rhombohedral MnZr3Se8 [R-3m]; r2SCAN+rVV10; maximum local moment m_max 3.40 μB; saturation magnetization 0.12 T; absolute spin polarisation at the Fermi level 51 %; energy by which FM order is favored over the best competing order 6 meV per magnetic atom
tetragonal Gd2Pd2Cd [P4/mbm]; DFT (r2SCAN); maximum local moment m_max 7.10 μB; saturation magnetization 0.00 T; absolute spin polarisation at the Fermi level 0.00 %; energy by which FM order is favored over the best competing order -13 meV per magnetic atom
monoclinic CrNi5 [C2/m]; r2SCAN+rVV10 (remark: the magnetic order is undecided); maximum local moment m_max 2.35 μB; saturation magnetization 0.00 T; absolute spin polarisation at the Fermi level 0.00 %; energy by which FM order is favored over the best competing order -3 meV per magnetic atom
α-MnAs [P63/mmc]; DFT (r2SCAN); maximum local moment m_max 3.73 μB; saturation magnetization 1.23 T; absolute spin polarisation at the Fermi level 8 %; energy by which FM order is favored over the best competing order 74 meV per magnetic atom; vs measured: ordered moment = 3.4 μB (NiAs type, for Mn), saturation magnetisation = 0.842 T (hexagonal)
cubic In7CrSi4F24 [P-43m]; PBE0 (remark: the magnetic order is undecided); maximum local moment m_max 4.55 μB; saturation magnetization 0.09 T; energy by which FM order is favored over the best competing order 0.0 meV per magnetic atom
orthorhombic Sc2Zr3Ge4 [Pnma]; DFT (r2SCAN) (remark: the magnetic order is undecided); maximum local moment m_max 0.20 μB; saturation magnetization 0.08 T; absolute spin polarisation at the Fermi level 11 %; energy by which FM order is favored over the best competing order 4 meV per magnetic atom
orthorhombic Rb7Na4SrCe4F24 [Cmm2]; r2SCAN+U (remark: the magnetic order is undecided); maximum local moment m_max 0.98 μB; saturation magnetization 0.08 T; energy by which FM order is favored over the best competing order -1 meV per magnetic atom
tetragonal GdCoAl5 [P4/mmm]; DFT (r2SCAN); maximum local moment m_max 7.13 μB; saturation magnetization 0.00 T; absolute spin polarisation at the Fermi level 0.00 %; energy by which FM order is favored over the best competing order -31 meV per magnetic atom